{"formula": "V5S8", "sg": "C2/m", "case": "Mo substituting for V (site 2 of 3), 1 in 10", "xc": "DFT (PBEsol)", "density of states within about 0.4 eV of the Fermi level [states/eV per atom]": 0.631, "spin polarisation near the Fermi level [%]": 19.57, "net spin moment of the cell [μB]": 3.558, "largest spin moment on one atom [μB]": 1.396}
{"formula": "hexagonal Ni6CuIn5", "sg": "#187", "xc": "r2SCAN meta-GGA", "density of states within about 0.4 eV of the Fermi level [states/eV per atom]": 0.532}
{"formula": "La3PdGa3Ge2", "sg": "P-62m", "case": "Bi substituting for Ge, 25% Bi", "xc": "WC", "density of states within about 0.4 eV of the Fermi level [states/eV per atom]": 0.490}
{"formula": "hexagonal Zr4Ni7PdSb4", "sg": "#187", "case": "dopants on nearby sites", "xc": "HSE12s", "density of states within about 0.4 eV of the Fermi level [states/eV per atom]": 0.443}
{"formula": "L12 TiIr3", "sg": "Pm-3m", "case": "Ag substituting for Ir, 1 in 24", "xc": "HSE06 hybrid DFT", "density of states within about 0.4 eV of the Fermi level [states/eV per atom]": 0.487}
{"formula": "monoclinic Ni6Cu2SnPb11", "sg": "#6", "xc": "SOGGA", "density of states within about 0.4 eV of the Fermi level [states/eV per atom]": 0.526}
{"formula": "monoclinic Rh2AsSb", "sg": "#14", "xc": "r2SCAN meta-GGA", "density of states within about 0.4 eV of the Fermi level [states/eV per atom]": 0.446}
{"formula": "hexagonal Ti4InN2S", "sg": "#187", "case": "neutral v(S), 32-atom supercell", "xc": "r2SCAN meta-GGA", "density of states within about 0.4 eV of the Fermi level [states/eV per atom]": 0.553}
{"formula": "tetragonal FePtPdNi5", "sg": "#123", "case": "Mn(Ni) (next to 4 Fe and 8 Ni), 1-in-20 replacement", "xc": "DFT (PBEsol)", "density of states within about 0.4 eV of the Fermi level [states/eV per atom]": 1.173, "spin polarisation near the Fermi level [%]": -36.23, "net spin moment of the cell [μB]": 28.22, "largest spin moment on one atom [μB]": 3.121}
{"formula": "orthorhombic Ti2Au2AlIn", "sg": "#38", "xc": "DFT (PBEsol)", "remark": "doubtful: the average over energy may be far from the value at the Fermi level itself, and can even change the other way", "density of states within about 0.4 eV of the Fermi level [states/eV per atom]": 0.870}
{"formula": "anti-ThCr2Si2-type La2BiO2", "case": "B(O), 25% B substitution", "xc": "AM05", "density of states within about 0.4 eV of the Fermi level [states/eV per atom]": 0.323}
{"formula": "SrIn8", "sg": "I4/mmm", "xc": "HSE06 hybrid DFT", "density of states within about 0.4 eV of the Fermi level [states/eV per atom]": 0.392}
{"formula": "hexagonal Hf5MoN6", "sg": "#189", "xc": "DFT (PBEsol)", "density of states within about 0.4 eV of the Fermi level [states/eV per atom]": 0.341, "shear modulus (Hill average) [GPa]": 161.0, "Young's modulus (Hill average) [GPa]": 406.7, "elastic constant C11 [GPa]": 537.0, "elastic constant C12 [GPa]": 157.5, "elastic constant C13 [GPa]": 155.0}
{"formula": "tetragonal Ti2Ag", "sg": "#139", "xc": "r2SCAN+SOC", "density of states within about 0.4 eV of the Fermi level [states/eV per atom]": 0.735}
{"formula": "Pd2In", "sg": "C2/m", "case": "neutral B interstitial, 36-atom cell", "xc": "r2SCAN meta-GGA", "density of states within about 0.4 eV of the Fermi level [states/eV per atom]": 0.325}
{"formula": "tetragonal TaPd", "sg": "#129", "case": "Sc(Ta), 1-in-16 replacement", "xc": "MS1", "density of states within about 0.4 eV of the Fermi level [states/eV per atom]": 0.477}
{"formula": "CeMo2CSi2", "sg": "P4/mmm", "xc": "rVV10", "density of states within about 0.4 eV of the Fermi level [states/eV per atom]": 1.407}
{"formula": "cubic CoCuAl2", "sg": "#225", "case": "Li(Cu), 1-in-8 replacement", "xc": "DFT (PBEsol)", "density of states within about 0.4 eV of the Fermi level [states/eV per atom]": 0.513}
{"formula": "tetragonal LaCu4AsP2", "sg": "#129", "case": "neutral v(La), 32-atom supercell", "xc": "WC", "density of states within about 0.4 eV of the Fermi level [states/eV per atom]": 0.281}
{"formula": "hexagonal Ca5Ir3O12", "sg": "#189", "xc": "r2SCAN meta-GGA", "density of states within about 0.4 eV of the Fermi level [states/eV per atom]": 0.516}
{"formula": "Ti3NTe", "sg": "Cmcm", "case": "Bi substituting for Ti (site 2 of 2), 1 in 18", "xc": "r2SCAN meta-GGA", "density of states within about 0.4 eV of the Fermi level [states/eV per atom]": 0.609}
{"formula": "W2Ti3V3Si8", "sg": "Pmm2", "case": "Mo substituting for W (next to 6 Si, 2 Ti and 4 W), 1 in 4", "xc": "HSE06 hybrid DFT", "density of states within about 0.4 eV of the Fermi level [states/eV per atom]": 0.374}
{"formula": "Ti2CGe MAX phase", "sg": "P63/mmc", "case": "neutral C interstitial, 32-atom cell", "xc": "r2SCAN meta-GGA", "density of states within about 0.4 eV of the Fermi level [states/eV per atom]": 0.385}
{"formula": "AlB2-type YbB2", "case": "C(B), 1-in-36 replacement", "xc": "MS-PBEl", "density of states within about 0.4 eV of the Fermi level [states/eV per atom]": 0.295}